{"compound": "Fe1 La1 Si1", "space_group": "#129", "system": "Zn substituting for Fe, site fraction 1/8", "method": "DFT (PBEsol)", "lattice constant a [Å]": 4.041, "lattice constant c [Å]": 7.101, "mean distance from the doped site to its 4 nearest neighbours [Å]": 2.447, "change in volume per atom [%]": 0.720}
{"compound": "Ge4 Sc1 V1", "space_group": "#22", "method": "DFT (PBEsol)", "energy of formation [eV/atom]": -0.38}
{"compound": "Mg2 O5 Zn3", "space_group": "#160", "system": "F substituting for O (site 4 of 5), site fraction 1/15", "method": "PBE+D3(BJ)", "remark": "doubtful: it includes the strain energy of another functional's geometry", "substitution energy [eV]": 0.23}
{"compound": "Hg2 Mg1 S3(11-20)", "space_group": "#156", "system": "thickness t = 6.2 Å", "method": "DFT (r2SCAN)", "electron affinity [eV]": 4.20}